Calculated properties

compound & symmetry & case & functional & result \\
\hline
MgZr(BO$_{3}$)$_{2}$ & R$\bar{3}$ & - & HSE06 & theoretical E$_{g}$^dir 6.17 eV; theoretical band gap with SOC 6.07 eV \\
ScHf$_{4}$GaSb$_{2}$ & I4/mcm & - & HSE06 & theoretical band gap 0.0 eV \\
PtAuTe$_{4}$ & P$\bar{3}$m1 & element: Au & r2SCAN+rVV10 & ΔE$_{Q}$(¹⁹⁷Au) 0.45 mm/s \\
LuPd$_{2}$Ag$_{2}$ & C2/m & - & r²SCAN & volume 18 Å3/atom \\
LuGaO$_{3}$ & P6$_{3}$/mmc & (10$\bar{1}$0) surface & r²SCAN & E$_{vac}$ − E$_{VBM}$ 5.9 eV \\
V$_{7}$WO$_{16}$ & Fmmm & (100) surface & r²SCAN & surface energy 0.8 J/m2 \\
ordered W$_{0.5}$Mo$_{0.5}$S$_{2}$ & P$\bar{6}$m2 & - & HSE06+D3 & volume 17 Å3/atom \\
SrCu9Ge4 & I4/mcm & - & r²SCAN & bulk modulus B$_{0}$ 119 GPa \\
Be$_{15}$FeO$_{16}$ & Cm & - & r2SCAN+U & D$_{calc}$ 3.22 g/cc; energy relative to the most stable decomposition products 65 meV per atom \\
K$_{7}$NaNb$_{8}$O$_{16}$F$_{16}$ & P1 & - & r2SCANh & theoretical band gap with SOC 4.32 eV; energy relative to the most stable decomposition products 1 meV per atom \\
Pt$_{3}$Te$_{4}$ & P$\bar{3}$m1 & spin-orbit: if heavy & the Boltzmann equation for a metal (r2SCAN, scaled by Ziman's formula, with PBEsol's spin-orbit correction) & phonon-limited resistivity at 77 K from the Ziman formula (r2SCAN, including any spin-orbit correction) 6.81 μΩ-cm \\
Co6Ni9Ga & P-6m2 & - & r²SCAN & bulk modulus B$_{0}$ 213 GPa \\